hcp Re, (0001) in-plane biaxial strain of +1.5% by PET-OMAD-S (machine-learned potential) (remark: without LO-TO splitting) -> ω$_{max}$(Γ) 152 1/cm
Sn$_{7}$Ge$_{3}$Si$_{2}$ in P3m1, under uniaxial strain of -0.8% in the [1$\bar{1}$00] direction by GFN1-xTB (tight binding) -> mean atomic volume 29.1 A^3/atom